Calculated properties

- MgTaRh2 (space group I4/mmm), neutral Rh vacancy, 32-atom cell, from the pure elements: BEEF-vdW (remark: doubtful: it includes the strain energy of another functional's geometry) defect formation energy 2.57 eV
- RuPtNi2 (space group P4/mmm), (110) face, t_film = 7.4 Å: r²SCAN surface energy 2.59 J/m²
- La3Sb2S (space group P-3m1), point defect V_S^{×}, 24-atom supercell: r²SCAN mean outward shift of the defect site's first shell of neighbours 0.067 Å, largest shift of a host atom 0.068 Å
- La2Sb (space group P4/nmm), point defect V_La^{×} (5-fold site), supercell size: 24 atoms, chemical potential limit: La-rich: r²SCAN defect formation energy 2.44 eV
- ScPb2BiO6 (space group P2_1/c): HSE shortest distance between two atoms 2.084 Å
- Ba2AgZn4Al3 (space group P-4m2), point defect Pb_Ag, substitution level 1/4: r²SCAN density of states within about 0.4 eV of the Fermi level 0.481 states/eV per atom
- Sb5Se8 (space group F-43m), (001) face, t_film = 11.7 Å: HSE (remark: doubtful: it includes the strain energy of another functional's geometry) surface energy 0.08 J/m²
- Nb3N2 (space group R-3c), (0001) face, t_film = 10.3 Å: HISS density of states within about 0.2 eV of the Fermi level 0.498 states/eV per atom